compound, symmetry, functional, remark, formation enthalpy [eV/atom]
Ti2NbRu3, P4/mmm, mBEEF, -, -0.67
orthorhombic Ba4Cu2O4IClBr2, Amm2, LDA, doubtful: it relaxed to a cell whose proportions differ from the given one's by over 8%, -2.34
BaSrNiH4, Cmcm, LDA, doubtful: it includes the strain energy of another functional's geometry, -0.47
CsZnBr3, C2/m, HSE06, -, -1.50